Task: estimate the r²SCAN ΔSCF on HSE06 geometries result for the mean line of the regular Si atoms inside the Si in a stack of crystalline Si(001) with a nitrided SiO2 overlayer (remark: one small model of the interface).
Answer: Si 2p binding energy relative to the Si valence band maximum, calibrated to one measured line 99.28 eV

Q: What does HSE06-D3//r²SCAN+rVV10 give for AlMe3 adsorbed on amorphous HfO2 with 6.7 F per nm² (molecular adsorption, coverage 0.84 nm⁻²) (remark: not checked against measurements; one small patch, and a learned potential made the glass; counts from the monomer, though the vapour can be largely dimers; the surface is metastable, as it has a lower form)?
A: The Ead (negative values indicate attraction to the surface) is -1.84 eV.

Q: What does rev-vdW-DF2 give for iPrOH adsorbed on bare Ru(0001) (coverage 0.99 per nm², intact)?
A: The shortest O-Ru bond length between adsorbate and surface is 2.25 Å.

Q: What does ωB97M-V/SMD//B3LYP-D4 give for the aqueous cleavage of the Ge-Ge bond of Ge(GeH3)(OH)2-GeH3 (a cluster model of germanium) by acid hydrolysis with H3O⁺ (3 further explicit waters, etchant at 1 mol/L, direct path with no adduct) (remark: this method missed its lab check; probably too high, as the hydronium must stay beside the bond)?
A: The ΔEel(separated reactants → reactant complex) is -53.8 kJ mol⁻¹, the electronic energy of the transition state relative to the separated reactants (Ge-O forms, Ge-Ge breaks and H transfer) is 105.1 kJ/mol and the electronic energy of the product complex relative to the isolated reactants is -47.7 kJ mol⁻¹.

Task: estimate the rev-vdW-DF2 result for adsorbed CH3CHCH3 on Si-terminated C54-TiSi2(111) (remark: this method missed its lab check).
Answer: ΔE_form (ref. CH4(g) and H2(g)) 1.41 eV

Task: estimate the PBE0-D3(BJ) result for the gas-phase reaction In(OiPr)3 → In(OiPr)2 + OiPr.
Answer: r(In-O), leaving ligand, reactant geometry 1.983 Å, total Mayer-Wiberg bond order to the leaving ligand 0.78, inverse compliance constant of the breaking bond 283 N/m, total Bader charge of the departing ligand in the reactant complex -0.60 e and vertical electronic dissociation energy (unrelaxed fragments) 305 kJ mol⁻¹

Task: estimate the ωB97M-V//ωB97X-D3(BJ) result for the gas-phase ion-pair formation e⁻ + Sn(OtBu)4 → Sn(OtBu)3⁻ + OtBu⁺ (rearranged) + e⁻ (remark: not checked against measurements).
Answer: thermochemical threshold at 0 K 6.22 eV

Q: What does r²SCAN give for Te_N at the PSF on the (11-20) plane in aluminum nitride (P6_3mc) (R = 1/2[1-101], q = +1) (remark: not checked against measurements)?
A: The E_seg at the site nearest the fault plane, negative for binding is -1.172 eV.

Q: What does optB88-vdW//rev-vdW-DF2 give for Pt(MeCp) adsorbed on Pt(111) (remark: the same calculation in rev-vdW-DF2 missed its lab check)?
A: The E_f [reference phases: Pt(s), CH4(g), H2(g)] is 5.32 eV.

Q: What does BEEF-vdW on rev-vdW-DF2 geometries give for an ordered monolayer of the thiol C6H6S (R-SH → RS* + H*, R = phenyl, H* on a surface anion) on pristine Cu2O(111) (3.23 molecules/nm², 1 per cell) (remark: not checked against measurements; a non-stoichiometric surface may be more stable; includes a rearrangement of the surface)?
A: The grafting energy per molecule from the vapour onto the ungrafted surface (favourable when negative) is -1.77 eV.

Task: estimate the PBE0-D3(BJ)/SMD//B3LYP-D4 result for the Cl2-induced oxidation in water of the In–P linkage in an In(OH)2(H2O)–PH2 cluster representing InP (reactants plus 3 explicit H2O, etchant conc. 1 M, multistep oxidative route) (remark: this method missed its lab check; includes the metal's uptake of water; the metal may hold too few waters).
Answer: Gibbs energy change ΔG for forming the prereaction complex from the separated reactants at 25 °C -2.1 kJ mol⁻¹, Gibbs energy of the intermediate relative to the separated reactants (with the bond whole and no new group other than water on the metal after the oxidant has split, 25 °C) -226.9 kJ/mol, ΔG_TS2 relative to the free reactants (In-P breaking, T = 25 °C) -219.3 kJ mol⁻¹ and relative Gibbs energy of the post-reaction complex (25 °C, separated reactants as zero) -349.7 kJ mol⁻¹

Task: estimate the rev-vdW-DF2 result for COH* → OH* + C* on Cu(111) (remark: this method missed its lab check).
Answer: reaction barrier measured from the adsorbed reactant 2.16 eV

Q: What does r²SCAN give for an O atom (bonded to 4 Ga; 2.96 Å from the defect) at an O vacancy holding one H (charge +1; as H on metal; the missing O was bonded to 3 Ga; nearest metals Ga at 1.9 Å, Ga at 2.2 Å, Ga at 2.3 Å, Ga at 3.3 Å and Ga at 3.7 Å) in Ga2O3 in the amorphous state (remark: such values missed their lab check; a learned potential made the glass)?
A: The ¹⁷O C_Q is 2.47 MHz and the asymmetry parameter of the nuclear quadrupole interaction is 0.39.

Task: estimate the r²SCAN + SOC result for AuCu3-type ScPd3 (remark: not checked against measurements).
Answer: SF, summed over both spins 25.2 Å⁻², mean Fermi velocity vF 5.63 ×10⁵ m/s and electronic density of states at the Fermi energy, N(EF) 0.612 states/(eV atom)

Q: What does transition-state theory on HSE06-D3(BJ)//r²SCAN+rVV10 give for the reaction BH3(g) → BH2* + H* (dissociative adsorption) at the two atoms of one dimer (bare Ge and bare Ge) on clean germanium (001) 2×1 surface under an equibiaxial in-plane strain of +1.5% (lateral cell area of 2.64 nm²) (remark: r2SCAN+rVV10 missed its lab check on barriers)?
A: The log10 of the rate constant in s⁻¹ from the adsorbed state at 300 °C is 11.9, the log10 of the rate constant in s⁻¹ from the adsorbed state at 400 °C is 12.1 and the log10 of the rate constant in s⁻¹ from the adsorbed state at 500 °C is 12.3.

Task: estimate the r²SCAN+rVV10 result for a slab model of the orthorhombic Pca21 Hf0.5Zr0.5O2 (010) surface (free-standing, 7 cation layers) (polar axis along c, alternating Hf and Zr planes, clean surfaces) (remark: not checked against measurements).
Answer: average Bader charge per cation in cation layer 7 from the higher-E_vac surface 2.57 e

Task: estimate the harmonic transition-state theory on r²SCAN+rVV10//rev-vdW-DF2 result for the reaction MoH(Cp)* → MoH* + (Cp)* on Mo(111) (remark: the same calculation in rev-vdW-DF2 missed its lab check on barriers).
Answer: log10 k_fwd (s⁻¹) at 200 °C 2.5, log10 k_fwd (s⁻¹) at 300 °C 4.2, log10 k_fwd (s⁻¹) at 400 °C 5.4 and base-10 logarithm of the per-site reverse rate constant in s⁻¹ at 300 °C and unit coverages 7.1

Q: What does HISS give for a Pd–H defect pair (Pd_Si–H_i) in c-silicon (μ_tot(q = 0) = 1 μB, μ_tot(q = -1) = 0 μB) (remark: the spin is unsure; a lower electronic state was found; other motions may carry the capture; one vibration describes it poorly; such barriers missed their lab check, and real ones can be far lower)?
A: The Marcus hole-capture barrier, q = -1 is 0.80 eV.

Task: estimate the B3LYP-D4/C-PCM result for the aqueous oxidation of the Si-H bond of Si(SiH3)F2-H (a cluster model of silicon) by HO2⁻ (3 further explicit waters, etchant at 1 mol/L, multistep oxidation) (remark: this method missed its lab check).
Answer: ΔG(lower → upper point) at T = 25 °C using the barrier-determining pair from ωB97M-V 50.8 kJ mol⁻¹

Q: What does DD-r²SCAN give for Pt on Si's site in zinc-blende SiGe (F-43m) (an ordered alloy, in its lowest form at each charge) (remark: the spin is unsure; not checked against measurements)?
A: The relaxation volume at charge -1, Fermi level at the top of the valence band is 1.4 Å3, the relaxation volume for q = -1, EF at the CBM is 4.1 Å3, the minimum dE_f/dε over defect orientations for biaxial tensile strain in the (001) plane, q = -1, EF at the VBM is -129 meV/%, the (dE_f/dε_∥)_max over orientations, (001) biaxial strain, tension positive, q = -1, EF = E_VBM is 49 meV/%, the lowest slope of formation energy vs. tensile strain among defect orientations, uniaxial stress along [110], charge -1, Fermi level at the valence band maximum is -109 meV/% and the max ∂E_form/∂ε for [110] uniaxial stress, tension positive, maximum taken over orientations, charge state q = -1, εF = VBM is 24 meV/%.

Q: What does r²SCAN+rVV10 give for the reaction O-H* + SnCl4 → O-SnCl3* + HCl on amorphous SiO2 surface bearing 4.1 OH groups per nm² (slab cell with a surface area of 1.45 nm²) (remark: one patch of a glass that a learned potential made; the slab has a lower form)?
A: The interatomic distance across the newly formed Sn–O bond in the relaxed product is 1.97 Å.

Task: estimate the LAK on r²SCAN geometries result for an O atom (bonded to 3 In and 1 Ga at 1.84 to 2.55 Å) in a-InGaZnO4 (cooling rate 3 K/ps) (defect-free, melt-quenched sample 7) (remark: such values missed their lab check; a learned potential made the glass).
Answer: ¹⁷O C_Q 3.30 MHz

Task: estimate the RPBE result for the Mo-terminated A15 Mo3Si(001) / 7 atomic planes of N-terminated rock-salt TiN(111) / Mo-terminated A15 Mo3Si(001) junction (bottom-to-top order, commensurate at 3:10:3 surface unit cells, ≤3.9% strain, close-packed directions aligned) (remark: the same calculation in r2SCAN missed its lab check; an idealized interface; a lower structure may exist).
Answer: work of adhesion between the TiN and the upper Mo3Si 3.05 J m-2

Task: estimate the HSE06 on r²SCAN geometries result for an O atom (bonded to 2 In and 1 Zn; 3.14 Å from the defect) at an O vacancy holding one H (charge +1; as H on metal; the missing O was bonded to 2 In, 1 Ga and 1 Zn; nearest metals In at 2.0 Å, In at 2.2 Å, Ga at 2.3 Å, Zn at 2.9 Å and Ga at 3.3 Å) in amorphous In-Ga-Zn oxide (In:Ga:Zn = 3:1:2) (remark: such values missed their lab check; a learned potential made the glass).
Answer: ¹⁷O C_Q 4.41 MHz